Calculated properties

PBEsol run on aluminum scandium nitride Al₂ScN₃ in P3m1, #156 finished: density = 3.349 g/cm³, mean distance to the nearest neighbour = 1.921 Å, lattice constant a = 3.235 Å, lattice constant c = 15.42 Å, mean distance from the Sc site to its 4 nearest neighbours = 2.037 Å
LDA run on Pb2ZrSnO6 in Amm2 finished: mean electron mass = 0.46 m_e
MACE-MPA-0 (machine-learned potential) run on lanthanum palladium indium oxide LaPdInO₄ in I4mm, #107, at 16 GPa finished: volume = 12.5 Å³/atom
MACE-MPA-0 (machine-learned potential) run on half-Heusler TaFeSb in F-43m finished: volume = 17.2 Å³/atom
PBEsol run on ScAlO3 perovskite in Pnma finished: energy relative to the R3 structure = -74.56 meV/atom
EAM (force field) run on Ta₄Co₇Cu intermetallic in C2/m, #12, +1% biaxial strain in the (100) plane finished: volume = 13.2 Å³/atom
PBE0@PBE run on Ga3Se2S in Cm finished: calculated band gap = 2.48 eV
PBE run on rock-salt YSe finished: elastic constant C44 = 12.49 GPa